Simulation summary

Q: What does hybrid DFT (HSE06) give for Cs$_{4}$PdPtNi$_{2}$H$_{12}$ (space group C2/m) (remark: doubtful: it includes the strain energy of another functional's geometry)?
A: The energy of mixing from Cs2PdNiH6 and Cs2PtNiH6 in the P-3m1 structure is 17.88 meV/atom.